First-principles data

compound, space group, method, remark, result
Na4Mn3As2Se2, No. 35, r²SCAN, the magnetic order is undecided, largest atom-resolved magnetic moment 4.11 μ_B; magnetic polarization J 0.24 T; energy change from FM to the most stable non-FM ordering -338 meV per magnetic atom
RbAgBrCl2, No. 87, HSEsol, -, largest atom-resolved magnetic moment 0.19 μ_B; magnetic polarization J 0.03 T
EuF2, Fm-3m, GGA-PBE, -, largest atom-resolved magnetic moment 6.75 μ_B; magnetic polarization J 1.61 T; absolute value of the spin polarization at EF 96 %; energy change from FM to the most stable non-FM ordering 1 meV per magnetic atom
NaCrOF2, No. 62, r²SCAN, -, largest atom-resolved magnetic moment 2.26 μ_B; magnetic polarization J 0.00 T; energy change from FM to the most stable non-FM ordering -97.3 meV per magnetic atom